Computed values

According to DFT-HSE06, ordered Sn0.2Ge0.8 (No. 160) (-0.8% [0001] uniaxial strain) has an atomic volume of 25.2 Å^3/atom. According to DFT-r2SCAN, Al1 As2 B4 P3 (No. 160) has an atomic volume of 14.1 Å^3/atom. At the PET-OMat-S (machine-learned potential) level, In3Al4P4Bi3 (R3m) shows an atomic volume of 27.2 Å^3/atom. At the rVV10 level, Br1 Cl3 Si1 (No. 31) shows an atomic volume of 28.9 Å^3/atom.